Calculated properties

[DFT-r2SCAN] BiGaGeO5 (C2/c): mean Bader basin volume V_Bader of Bi = 17.4 Å3, mean Bader basin volume V_Bader of Ga = 7.0 Å3, mean Bader basin volume V_Bader of Ge = 7.7 Å3, mean Bader basin volume V_Bader of O = 13.1 Å3
[r²SCAN+rVV10] TiPbO3 (C2/m, #12): EFG tensor eigenvalue V_zz for Pb = -20.1 ×10²¹ V/m², EFG asymmetry parameter η at the Pb site = 0.69, EFG tensor eigenvalue V_zz for Ti = -2.35 ×10²¹ V/m², EFG asymmetry parameter η at the Ti site = 0.32, magnitude of the Ti quadrupole coupling constant = 14.0 MHz, highest nuclear quadrupole resonance frequency of titanium = 2.97 MHz
[DFT-r2SCAN] Pt9LaSr2 (R-3m, #166): unscreened plasma frequency = 3.31 eV, root-mean-square Fermi velocity = 3.70 ×10⁵ m/s, interconnect figure of merit ρλ = 18.1 ×10⁻¹⁶ Ω m², smallest intraband plasma frequency = 2.63 eV, largest principal plasma frequency = 3.60 eV, ρλ product along the best axis = 15.2 ×10⁻¹⁶ Ω m²
[r²SCAN+U] RaCrAs2O8 (C2/m, #12): conduction-band effective mass along a = 1.7 m0, electron effective mass along [010] = 4.1 m0
[r²SCAN+rVV10 shifted to the HSE06 gap] C2H10O3S (P21/c): refractive index at 46° from [001] at a wavelength of 589 nm = 1.54, index of refraction at 589 nm along a principal axis tilted 30° from a = 1.58, refractive index along the b axis at 589 nm = 1.59
[DFT-r2SCAN] In3Au2Pd2 (Cmmm, #65): average volume per atom = 18.6 Å3/atom
[r²SCAN+U] flinkite (Mn3AsO8H4): As 4p orbital occupancy per atom = 1.2, DOS-weighted average of E − E_VBM over occupied As 4p states = -6.05 eV, O 2p orbital occupancy per atom = 5.1, DOS-weighted average of E − E_VBM over occupied O 2p states = -4.22 eV
[DFT-HSE06] Cu2K2SeS (Amm2, #38): calculated minimum direct band gap = 2.63 eV, calculated energy gap including spin-orbit interaction = 2.54 eV
[DFT-r2SCAN] Al9Pd4La11 (Cmmm, #65): mean Bader basin volume V_Bader of La = 24.3 Å3, mean Bader basin volume V_Bader of Pd = 25.6 Å3, mean Bader basin volume V_Bader of Al = 28.0 Å3
[r²SCAN+rVV10] Pt2RhS6 (C2/m): imaginary part of the interband dielectric function at 3 eV = 15, imaginary part of the interband dielectric function at 5 eV = 4.6
[r²SCAN+rVV10] CrRbP2Se5S2 (C2, #5): elastic stiffness C46 = -1.0 GPa
[DFT-r2SCAN] C19H11Br2NO (P-1, #2): r2SCAN gap without SOC = 2.75 eV
[DFT-r2SCAN] FeMn3 (P4/mmm, #123): Mn 3d orbital occupancy per atom = 5.7, DOS-weighted average of E − E_F over occupied Mn 3d states = -3.16 eV, Fe 3d orbital occupancy per atom = 6.9, DOS-weighted average of E − E_F over occupied Fe 3d states = -2.31 eV
[DFT-r2SCAN] Sc5Au2Ga2 (Cmce): imaginary part of the interband dielectric function at 3 eV = 9.3, imaginary part of the interband dielectric function at 5 eV = 7.5
[r²SCAN shifted to the HSE06 gap] Nb11Al2K4O20F (I4/mmm, #139): calculated absorption onset energy minus bandgap = 0.07 eV, direct absorption edge (α = 10 μm⁻¹) = 1.34 eV, α_dir(589 nm) = 16 per μm, theoretical maximum power conversion efficiency of a 0.5 μm thick solar cell from direct absorption = 30.7 %
[r²SCAN+U] NiAg4TeO6 (P-1, #2): m_h* at 10° from [10−1] = 2.2 m0, m* of holes at 27° from the a-axis = 2.8 m0, effective hole mass at 17 degrees from the direction perpendicular to the a–c plane = 4.6 m0
[r²SCAN+U+rVV10] NaFe3Cl12 (R3c): Fe 3d PDOS at E_F (states/eV/Fe atom) = 0.18, Cl 3p PDOS at E_F (states/eV/Cl atom) = 0.59
[DFT-r2SCAN] OsMg2LiH7 (P63/mmc, #194), 189Os Mössbauer spectrum: Os IS (vs. 189Ir source) = 0.07 mm/s
[DFT-r2SCAN] SnPt2Y (Cmcm, #63): ratio of absorption cross-section to particle volume for a small sphere suspended in water at wavelengths of 400 to 700 nm = 16 μm²/μm³, ratio of absorption cross-section to particle volume for a small sphere suspended in water at wavelengths of 700 to 1350 nm = 5.8 μm²/μm³
[DFT-HSE06] Cd2Rb3Br7 (I4/mmm, #139): calculated band-gap energy = 2.75 eV
[DFT-r2SCAN] Zr4AlSe8 (F-43m, #216): calculated band-gap energy = 0.00 eV
[r²SCAN+rVV10] C4H16In2N2Sb2Se7 (C2/c): average N Bader charge = -1.10 e, average H Bader charge = 0.17 e, average In Bader charge = 1.12 e, average Sb Bader charge = 0.97 e, average C Bader charge = 0.24 e, average Se Bader charge = -0.81 e
[DFT-r2SCAN] PbHg2ZnF8 (P2/m): VB1–VB2 splitting = 0.44 eV
[r²SCAN shifted to the HSE06 gap] OsRuTiSi (F-43m, #216): refractive index n (λ → ∞) = 4.38, optical permittivity ε_opt = 19.2, RI at 589 nm = 5.17, direct absorption edge (α = 1 μm⁻¹) = 1.91 eV, calculated absorption onset energy minus bandgap = 1.19 eV, direct absorption edge (α = 10 μm⁻¹) = 2.51 eV